Computed values

Compound & Case & Theory & Strain-induced change in total energy [meV per atom] & Average in-plane stress (tensile positive) [N/m] \\
\hline
SnSb2Te4 & sheet, -0.8% biaxial strain in its plane & PBE & 1.184 & -0.812 \\